formula; space group; system; functional; remark; result
L12 TiRh3; -; (110)-plane biaxial strain: +1.2%; MVS; -; mean Fermi speed 3.928 10⁵ m/s
C6H5I2N; P2_12_12_1; -; r²SCAN+D3(BJ)-ATM; -; harmonic average of the effective mass of holes over crystal directions 4.074 m_e
Sc2RuAu; P42/mmc; -; PET-OMAD-S (machine-learned potential); -; "transverse sound velocity v_t of the polycrystalline aggregate 2.352 km s⁻¹; elastic Debye temperature θ_D 303.7 K"
La4Sc4Ge4CN; Cmmm; [100] axis strained uniaxially by +2.4%; PET-OMat-S (machine-learned potential); -; "E(ε) − E(0) 6.584 meV/atom; uniaxial stress (tension positive) 3.788 GPa"
Mn2CoS2O4; Cm; -; MS-B86bl; -; "density of states within about 0.2 eV of the Fermi energy 0.247 states/eV per atom; max. atomic spin moment m_s 2.874 μ_B"
BeAg2SnTe4; Fmm2; -; r2SCAN; -; "a-axis length 8.615 Å; unit cell dimension b 8.616 Å; unit cell dimension c 13.07 Å; ρ 5.843 g/cm^3; average distance from each atom to its closest neighbor 2.598 Å"
TiRhPtCu; Pmmm; at 4.5 GPa; HSE06; -; atomic volume 13.5 Å³/atom
Th4N2Bi2SO; C222; (100)-plane biaxial strain: +1.5%; HSE06; -; atomic volume 23.8 Å³/atom
Na3Mn2BiO6; C2; +0.75% biaxial strain in the (001) plane; mBJ; -; net spin moment 0.00 μB per atom
TaCu3Al2; P6_3/mmc; -; r²SCAN+rVV10+SOC; -; atomic volume 13.5 Å³/atom
Pd2Cu7Sn3; Imm2; -; r2SCAN; -; "ρ 9.699 g/cm^3; average distance from each atom to its closest neighbor 2.695 Å; a-axis length 3.863 Å; unit cell dimension c 7.704 Å; average distance from the Pd site to its 12 nearest neighbors 2.752 Å"
ordered As2Se0.25S1.25Te1.5; Pm; -; r²SCAN+D3(BJ); -; average distance from the As site to its 6 nearest neighbors 2.774 Å
CoPdNi4; C2/m; -; r2SCAN; without LO-TO splitting; maximum zone-center phonon frequency (no LO-TO splitting) 282 cm⁻¹
Co2O; Pnnm; -; r2SCAN; -; atomic volume 10.3 Å³/atom
Sn5Pb3Si2; Imm2; (010)-plane biaxial strain: -1.5%; PBEsol; -; atomic volume 32.8 Å³/atom
IrCo2Cu2Al; Imm2; -; PBEsol+DMFT; -; "maximum long-time d-shell magnetic moment in the paramagnetic phase 1.032 μ_B; largest instantaneous d-electron local moment 1.646 μ_B; mass enhancement m*/m 2.703"